Task: estimate the PBEsol result for the (110) surface of RhZnSn (space group F-43m) (10.7 Å film).
Answer: surface energy γ 1.15 J/m2

Task: estimate the r2SCAN+SOC result for the point defect Pb(Ge) (site 3 of 3) in ordered RhGe0.75Si0.25 (space group Pm) (on 1 of 12 sublattice sites).
Answer: density of states N(E) averaged over approximately E_F ± 0.4 eV 0.419 states/eV per atom

Q: What does r²SCAN give for In5PAs4 (space group I4/mmm)?
A: The length of lattice vector a is 3.985 Å, the lattice constant c is 28.34 Å, the density ρ is 6.675 g/cm³, the mean nearest-neighbor separation is 2.795 Å and the minimum nearest-neighbour distance is 2.745 Å.

Task: estimate the PBEsol result for CaRuAsF(101) surface (space group P4/nmm) (film thickness 10.8 Å).
Answer: work function Φ 4.16 eV

Q: What does HSE06 give for Pb2Cd6Se4Te3S (space group Fmm2)?
A: The computed band gap is 1.56 eV.

Q: What does r²SCAN give for the point defect V(Se)^{0} (6-fold site) in Ge7SSe2Te4 (space group Cm) (42-atom supercell, elemental reference states)?
A: The formation energy is 2.65 eV.

Q: What does HSEsol give for Pd4As(001) surface (space group P-42_1c) (film thickness 11.3 Å) (remark: doubtful: it includes the strain energy of another functional's geometry)?
A: The surface energy γ is 1.72 J/m2.

Q: What does r2SCAN+D3(BJ) give for an ultrathin sheet of ordered WSSe0.5Te0.5 (space group Cm) (layer number N = 1)?
A: The energy of cleavage is 0.41 J/m2.

Task: estimate the SOGGA result for Rh2Pd (space group I4/mmm) (remark: doubtful: it includes the strain energy of another functional's geometry).
Answer: formation enthalpy 0.07 eV atom⁻¹

Task: estimate the PBEsol result for Au8Zn2Sn(100) surface (space group C2/m) (film thickness 7.1 Å).
Answer: surface energy γ 1.06 J/m2

Q: What does r²SCAN give for the (100) surface of TaP (space group I41md) (6.6 Å film)?
A: The mean nearest-neighbor separation is 2.450 Å, the vertical distance between the film's topmost and bottommost nuclei is 5.299 Å and the minimum nearest-neighbour distance is 2.381 Å.

Q: What does r2SCAN+D3(BJ)-ATM give for Mg4Pd2Ag3(10-10) surface (space group P-3m1) (film thickness 11.7 Å)?
A: The density of states N(E) averaged over approximately E_F ± 0.2 eV is 0.368 states/eV per atom.

Q: What does PET-MAD-S 1.6 (machine-learned potential) give for Li2RaGeSe4 (space group I-42m)?
A: The formation enthalpy is -1.27 eV atom⁻¹.

Q: What does HSE06 give for Ca2CuFeO3Se (space group P4/nmm) (remark: doubtful)?
A: The computed band gap is 1.11 eV.

Task: estimate the r²SCAN result for NaZn2InS4 (space group Cm).
Answer: cell volume per atom 22.5 Å³/atom

Task: estimate the GAM result for the point defect Ni(Ga) (site 2 of 2) in CdGa4O7 (space group C2/c) (on 1 of 8 sublattice sites).
Answer: net magnetic moment of the simulation cell (spin only) 2.999 Bohr magnetons and largest on-site spin moment 1.799 Bohr magnetons